{"formula": "barium iridium copper sulfide (Ba2IrCuS6)", "sg": "No. 87", "xc": "DFT (PBEsol)", "formation energy from the elements [eV per atom]": -0.95}
{"formula": "Sc2Ni3Si", "sg": "P63/mmc", "case": "(10-10) surface, 12.8 Å film", "xc": "r2SCAN+rVV10", "work function φ [eV]": 3.77}
{"formula": "(311) L12 VIr3 surface", "case": "thickness t = 5.7 Å", "xc": "DFT (LDA)", "work function φ [eV]": 4.74}
{"formula": "CuTaVO6", "sg": "P1", "xc": "DFT (PBEsol)", "remark": "not the ground state; doubtful: the cell and its end members may not have kept one structure", "ΔE_mix vs. P-1 CuV2O6 and P-1 CuTa2O6 [meV atom⁻¹]": 18.96}
{"formula": "magnesium silver gallium selenide (MgAgGaSe3)", "sg": "No. 8", "case": "iodine substitutional on selenium (I_Se) (next to 1 Ag, 2 Ga and 1 Mg), 8.33% I doping", "xc": "hybrid DFT (HSE06)", "computed widest band gap in the vicinity of the Fermi level [eV]": 1.004, "computed gap between the highest occupied and lowest unoccupied levels [eV]": 0.000}
{"formula": "strontium tin oxide (SrSnO3)", "sg": "No. 74", "case": "iridium substitutional on tin (Ir_Sn), 1 of 6 replaced", "xc": "DFT (r2SCAN)", "total spin magnetic moment of the cell [μB]": 1, "max. atomic spin moment ms [μB]": 0.664}
{"formula": "RbTlCdSe2", "sg": "C2/m", "case": "Pb substituting for Tl, 25% Pb", "xc": "hybrid DFT (HSE06)", "computed widest band gap in the vicinity of the Fermi level [eV]": 1.682, "computed gap between the highest occupied and lowest unoccupied levels [eV]": 0.000}
{"formula": "H2Cu3O2F4", "sg": "No. 14", "xc": "revM11", "remark": "not the ground state", "max. atomic spin moment ms [μB]": 0.791}